First-principles data

## a-HfO2 (6.7 OH/nm²), reaction O-H* + Hf(NMe2)4 → O-Hf(NMe2)3* + HNMe2 (Hf(NMe2)4 = tetrakis(dimethylamido)hafnium) at a full inhibitor layer of pinacolborane (bound by HBpin + H* → BC6H12O2* + H2; 3.3 per nm²), less one molecule per cell,, A = 1.19 nm², P = 10 Pa
transition-state theory on HSE06-D3(BJ)//r²SCAN+rVV10 results
remark: not checked against measurements; a surface atom is drawn up, over an unknown barrier; an unconfirmed saddle; one patch of a glass that a learned potential made; with estimated vibrations
log10(k/s⁻¹) from the adsorbed state at 250 °C: -19.5

## methyl-terminated amorphous SiO2 with residual OH (2.8 Si-CH3 and 1.4 OH per nm²), a model of SiOCH, reaction O-H* + Ru(EtCp)(dmpd) → O-Ru(EtCp)* + Hdmpd (Ru(EtCp)(dmpd) = (2,4-dimethylpentadienyl)(ethylcyclopentadienyl)ruthenium) at a full inhibitor layer of butylphosphonic acid (bound by BuPO3H2 + OH* → PC4H10O3* + H2O; 0.7 per nm²), A = 1.45 nm², P = 10 Pa
transition-state theory on rev-vdW-DF2//r²SCAN+rVV10 results
remark: not checked against measurements; from a constrained structure, not a true saddle; one patch of a glass that a learned potential made; the slab may have a lower form; the top may be a constrained point on the way into the layer; with estimated vibrations
log10(k/s⁻¹) from the adsorbed state at 250 °C: -6.1

## bare W(110) surface, reaction [C4H9S]* + MoO2Cl2 → Cl* + [C4H9S]MoO2Cl at a full inhibitor layer of butanethiol (bound by BuSH → C4H9S* + ½ H2; 6.1 per nm²), less one molecule per cell,, A = 1.48 nm², P = 10 Pa
transition-state theory on optB88-vdW//r²SCAN+rVV10 results
remark: not checked against measurements; from a constrained structure, not a true saddle; the adsorbed precursor is ionized, so this holds only at about one per cell; the reference layer relaxed to a lower form; the top may be a constrained point on the way into the layer; with estimated vibrations
log10(k/s⁻¹) from the adsorbed state at 400 °C: 6.9

## bare Ru(0001) surface, reaction [C6H17N2Si]* + TiCl4 → Cl* + [C6H17N2Si]TiCl3* at a full inhibitor layer of bis(dimethylamino)dimethylsilane (bound by SiMe2(NMe2)2 → SiC6H17N2* + ½ H2; 1.9 per nm²), A = 1.57 nm², P = 10 Pa
transition-state theory on rev-vdW-DF2//r²SCAN+rVV10 results
remark: not checked against measurements; from a constrained structure, not a true saddle; the adsorbed precursor is ionized, so this holds only at about one per cell; with estimated vibrations
log10(k/s⁻¹) from the adsorbed state at 250 °C: 7.2